Calculated properties

Task: estimate the LAK on r²SCAN geometries result for a Ga atom (bonded to 4 O; 3.42 Å from the defect) at interstitial H (charge +1; as a hydroxyl; nearest metals Ga at 2.5 Å, Ga at 2.5 Å, Ga at 2.6 Å, Ga at 2.8 Å and Ga at 2.8 Å) in non-crystalline Ga$_{2}$O$_{3}$ (remark: such values missed their lab check; a learned potential made the glass).
Answer: quadrupole coupling C_Q of ⁷¹Ga -12.8 MHz

Q: What does LAK on r²SCAN geometries give for a Ga atom (neighbours O at 1.83, 1.85 and 1.95 Å; H at 1.52 Å; nearest metal Ga at 2.72 Å; 1.52 Å from the defect) at an O vacancy holding two H (charge 0; as two H on metals; the missing O was bonded to 3 Ga; nearest metals Ga at 1.8 Å, Ga at 2.1 Å, Ga at 2.2 Å, Zn at 3.4 Å and Ga at 3.5 Å) in amorphous Ga-Zn-O with Ga:Zn = 2:1 (remark: such values missed their lab check; a learned potential made the glass)?
A: The quadrupole coupling C_Q of ⁷¹Ga is -34.3 MHz and the field-gradient asymmetry η is 0.85.

Task: estimate the HSE06 on r²SCAN geometries result for a Ga atom (bonded to 5 O at 1.84 to 2.18 Å) in amorphous In-Ga-O with In:Ga = 1:5 (pristine structure from quench run 8) (remark: such values missed their lab check; a learned potential made the glass; the sign means little, as η is near 1).
Answer: quadrupole coupling C_Q of ⁷¹Ga -17.5 MHz

Task: estimate the LAK on r²SCAN geometries result for a Ga atom (bonded to 4 O; 3.77 Å from the defect) at interstitial H (charge +1; as a hydroxyl; nearest metals Zn at 2.6 Å, In at 2.6 Å, In at 2.7 Å, Zn at 2.9 Å and Ga at 3.2 Å) in amorphous InGaZnO$_{4}$ quenched at 270 K/ps (remark: such values missed their lab check; a learned potential made the glass; includes a lasting rearrangement of the glass).
Answer: quadrupole coupling C_Q of ⁷¹Ga -12.8 MHz

Task: estimate the LAK on r²SCAN geometries result for a Ga atom (bonded to 4 O; 2.78 Å from the defect) at interstitial H (charge -1; as H on metal; nearest metals Ga at 1.6 Å, In at 2.1 Å, Ga at 2.8 Å, Ga at 2.8 Å and Ga at 2.8 Å) in amorphous In-Ga-O with In:Ga = 1:2 (remark: such values missed their lab check; a learned potential made the glass; usually not the lowest form at this charge).
Answer: quadrupole coupling C_Q of ⁷¹Ga -9.8 MHz

Q: What does LAK on r²SCAN geometries give for a Ga atom (neighbours O at 1.83, 1.86 and 1.88 Å; H at 1.56 Å; nearest metal Ga at 3.19 Å; 1.56 Å from the defect) at an O vacancy holding one H (charge +1; as H on metal; the missing O was bonded to 3 Ga; nearest metals Ga at 1.7 Å, Ga at 2.3 Å, Ga at 2.5 Å, Ga at 2.9 Å and Ga at 3.3 Å) in amorphous Ga-Zn-O with Ga:Zn = 5:1 (remark: such values missed their lab check; a learned potential made the glass)?
A: The quadrupole coupling C_Q of ⁷¹Ga is -17.7 MHz and the field-gradient asymmetry η is 0.35.

Task: estimate the LAK on r²SCAN geometries result for a Ga atom (bonded to 4 O; 3.77 Å from the defect) at interstitial H (charge +1; as a hydroxyl; nearest metals Ga at 2.5 Å, Ga at 2.6 Å, Ga at 2.6 Å, Ga at 3.1 Å and Ga at 3.2 Å) in amorphous 1:4:1 indium-gallium-zinc oxide (remark: such values missed their lab check; a learned potential made the glass).
Answer: quadrupole coupling C_Q of ⁷¹Ga 16.4 MHz

Task: estimate the HSE06 on r²SCAN geometries result for a Ga atom (bonded to 4 O; 3.89 Å from the defect) at an O vacancy (charge +2; the missing O was bonded to 2 In and 1 Ga; nearest metals Ga at 2.1 Å, In at 2.2 Å, In at 2.3 Å, In at 3.1 Å and Zn at 3.4 Å) in amorphous 3:1:1 indium-gallium-zinc oxide (remark: such values missed their lab check; a learned potential made the glass).
Answer: quadrupole coupling C_Q of ⁷¹Ga -17.0 MHz

Task: estimate the LAK on r²SCAN geometries result for a Ga atom (bonded to 4 O; 3.01 Å from the defect) at an O vacancy holding one H (charge +1; as H on metal; the missing O was bonded to 2 Ga and 1 Zn; nearest metals Ga at 1.7 Å, Zn at 2.2 Å, Ga at 2.9 Å, Ga at 3.0 Å and Zn at 3.3 Å) in amorphous 1:2:1 indium-gallium-zinc oxide (remark: such values missed their lab check; a learned potential made the glass; includes a lasting rearrangement of the glass).
Answer: quadrupole coupling C_Q of ⁷¹Ga -20.3 MHz

Task: estimate the LAK on r²SCAN geometries result for a Ga atom (bonded to 4 O; 3.73 Å from the defect) at an O vacancy holding one H (charge +1; as H on metal; the missing O was bonded to 1 In, 1 Ga and 2 Zn; nearest metals Ga at 1.9 Å, Zn at 2.3 Å, In at 2.5 Å, Zn at 2.6 Å and Ga at 3.2 Å) in amorphous In-Ga-Zn oxide (In:Ga:Zn = 3:2:1) (remark: such values missed their lab check; a learned potential made the glass; includes a lasting rearrangement of the glass).
Answer: quadrupole coupling C_Q of ⁷¹Ga -22.3 MHz

Q: What does HSE06 on r²SCAN geometries give for a Ga atom (bonded to 5 O; 3.76 Å from the defect) at interstitial H (charge -1; as a hydroxyl; nearest metals Zn at 2.3 Å, In at 2.5 Å, Zn at 2.6 Å, In at 2.8 Å and In at 2.8 Å) in amorphous 2:1:3 indium-gallium-zinc oxide (remark: such values missed their lab check; a learned potential made the glass; it may ionize in a larger cell; metals trap two of the electrons, and in HSE06 such forms are almost never as stable as charge +1)?
A: The quadrupole coupling C_Q of ⁷¹Ga is 10.8 MHz.

Task: estimate the LAK on r²SCAN geometries result for a Ga atom (bonded to 4 O; 3.87 Å from the defect) at an O vacancy (charge 0; the missing O was bonded to 3 In; nearest metals In at 1.6 Å, In at 1.8 Å, In at 2.3 Å, Ga at 3.6 Å and In at 3.8 Å) in amorphous In-Ga oxide (In:Ga = 3:1) (remark: such values missed their lab check; a learned potential made the glass; the sign means little, as η is near 1).
Answer: quadrupole coupling C_Q of ⁷¹Ga 18.4 MHz

Q: What does HSE06 on r²SCAN geometries give for a Ga atom (with a share of the trapped electrons; neighbours O at 1.86, 1.87 and 1.92 Å; nearest metal Ga at 2.63 Å; 1.62 Å from the defect) at an O vacancy (charge 0; the missing O was bonded to 2 Ga and 1 Zn; nearest metals Ga at 1.5 Å, Ga at 1.6 Å, Zn at 2.3 Å, Zn at 3.3 Å and Ga at 3.6 Å) in amorphous Ga-Zn oxide (Ga:Zn = 1:1) (remark: such values missed their lab check; a learned potential made the glass)?
A: The quadrupole coupling C_Q of ⁷¹Ga is 17.9 MHz and the field-gradient asymmetry η is 0.54.

Task: estimate the HSE06 on r²SCAN geometries result for a Ga atom (bonded to 4 O; 2.86 Å from the defect) at an O vacancy (charge 0; the missing O was bonded to 3 In and 1 Ga; nearest metals In at 1.9 Å, In at 2.1 Å, In at 2.3 Å, Ga at 2.9 Å and Zn at 3.3 Å) in amorphous 3:1:2 indium-gallium-zinc oxide (remark: such values missed their lab check; a learned potential made the glass).
Answer: quadrupole coupling C_Q of ⁷¹Ga 28.9 MHz

Q: What does HSE06 on r²SCAN geometries give for a Ga atom (bonded to 4 O; 3.35 Å from the defect) at an O vacancy holding one H (charge -1; as H on metal; the missing O was bonded to 1 Ga and 3 Zn; nearest metals Ga at 1.8 Å, Zn at 2.1 Å, Zn at 2.2 Å, Zn at 2.8 Å and Zn at 3.2 Å) in amorphous Ga-Zn-O with Ga:Zn = 1:2 (remark: such values missed their lab check; a learned potential made the glass; metals trap two of the electrons, and in HSE06 such forms are almost never as stable as charge +1)?
A: The quadrupole coupling C_Q of ⁷¹Ga is 21.7 MHz.

Q: What does DFT-r2SCAN give for a Ga atom (bonded to 4 O; 2.86 Å from the defect) at interstitial H (charge -1; as H on metal; nearest metals Zn at 1.7 Å, Zn at 1.7 Å, Ga at 2.9 Å, Zn at 3.2 Å and Zn at 3.2 Å) in amorphous Ga-Zn-O with Ga:Zn = 1:5 (remark: such values missed their lab check; a learned potential made the glass; usually not the lowest form at this charge; the sign means little, as η is near 1)?
A: The quadrupole coupling C_Q of ⁷¹Ga is 15.4 MHz and the field-gradient asymmetry η is 0.97.

Q: What does HSE06 on r²SCAN geometries give for a Ga atom (bonded to 5 O; 3.95 Å from the defect) at interstitial H (charge -1; as H on metal; nearest metals Ga at 1.7 Å, In at 1.9 Å, In at 2.9 Å, In at 3.2 Å and Ga at 3.6 Å) in amorphous In-Ga oxide (In:Ga = 2:1) (remark: such values missed their lab check; a learned potential made the glass; usually not the lowest form at this charge)?
A: The quadrupole coupling C_Q of ⁷¹Ga is 10.9 MHz.

Q: What does DFT-r2SCAN give for a Ga atom (bonded to 4 O; to 5 O without the defect; 2.63 Å from the defect) at an O vacancy with one H 2.9 Å away (charge -1; as H on metal; the missing O was bonded to 2 In and 2 Ga; the metals nearest to the vacant site are Zn at 0.9 Å, In at 2.2 Å, In at 2.4 Å, Ga at 2.6 Å and Zn at 3.4 Å) in amorphous 2:3:1 indium-gallium-zinc oxide (remark: such values missed their lab check; a learned potential made the glass; metals trap two of the electrons, and in HSE06 such forms are almost never as stable as charge +1)?
A: The quadrupole coupling C_Q of ⁷¹Ga is 21.3 MHz and the field-gradient asymmetry η is 0.53.

Q: What does LAK on r²SCAN geometries give for a Ga atom (bonded to 5 O; 3.18 Å from the defect) at an O vacancy with one H 3.8 Å away (charge -1; as H on metal; the missing O was bonded to 3 Ga; the metals nearest to the vacant site are Ga at 1.4 Å, In at 2.1 Å, Zn at 2.4 Å, Ga at 3.3 Å and Ga at 3.4 Å) in amorphous 1:3:2 indium-gallium-zinc oxide (remark: such values missed their lab check; a learned potential made the glass; metals trap two of the electrons, and in HSE06 such forms are almost never as stable as charge +1)?
A: The quadrupole coupling C_Q of ⁷¹Ga is 20.7 MHz.

Q: What does DFT-r2SCAN give for a Ga atom (bonded to 4 O at 1.81 to 1.87 Å) in amorphous 1:3:6 indium-gallium-zinc oxide (pristine structure from quench run 8) (remark: such values missed their lab check; a learned potential made the glass)?
A: The quadrupole coupling C_Q of ⁷¹Ga is 18.0 MHz and the field-gradient asymmetry η is 0.51.